gaseous RhCp(py)⁺, rearranged, cation of: (cyclopentadienyl)(pyridine)rhodium by ωB97M-V//ωB97X-D3(BJ) → ground-state spin multiplicity 2
gaseous C3F3⁺, cation of: trifluoropropargyl radical by ωB97M-V//ωB97X-D3(BJ) → ground-state spin multiplicity 1
gaseous GaF2 by ωB97M-V//PBE0-D3(BJ) → ground-state spin multiplicity 2
gaseous Ni(dmap)⁺, cation of: (1-dimethylamino-2-propoxo)nickel by ωB97M-V//ωB97X-D3(BJ) → ground-state spin multiplicity 3
gaseous OsOCl2, name: dichlorooxoosmium by ωB97M-V//ωB97X-D3(BJ) → ground-state spin multiplicity 1
gaseous InF(OH)⁺, cation of: fluoro(hydroxo)indium by ωB97M-V//ωB97X-D3(BJ) → ground-state spin multiplicity 1
gaseous MoOF by ωB97M-V//PBE0-D3(BJ) → ground-state spin multiplicity 4
gaseous Hf(NMe2)2(OMe)⁻, anion of: bis(dimethylamido)(methoxo)hafnium by ωB97M-V//ωB97X-D3(BJ) → ground-state spin multiplicity 1
gaseous Ti(OEt)2⁺, cation of: diethoxotitanium by ωB97M-V//ωB97X-D3(BJ) → ground-state spin multiplicity 2
gaseous CH3⁻, anion of: methyl radical by ωB97M-V//ωB97X-D3(BJ) → ground-state spin multiplicity 1
gaseous CoCp(CNMe)⁻, anion of: (cyclopentadienyl)(methyl isocyanide)cobalt by ωB97M-V//ωB97X-D3(BJ) (remark: spin-contaminated) → ground-state spin multiplicity 2
gaseous PdCl⁺, cation of: palladium monochloride by ωB97M-V//ωB97X-D3(BJ) → ground-state spin multiplicity 3